Simulation summary

* (110)-oriented copper with 16.7 × 10¹⁴ sulfur atoms/cm² added to its bare surface, recoil ejection of S from the surface, single recoil event of 5.734 eV, outermost S knocked outward at 0° to the surface normal, 4 S-Cu bonds to the substrate, 0.72 nm² supercell at 0 K: r2SCAN molecular dynamics largest force drawing S back toward the surface 3.05 eV/Å, S rise at F_max 1.14 Å, outgoing angle θ_out measured from the normal as the S gets clear of the surface 30 degrees, lateral kinetic energy of the S atom as it clears the surface 0.07 eV, Ek(slab) when the S gets clear of the surface 0.42 eV, maximum atomic displacement in the slab as the S atom clears the surface 0.39 Å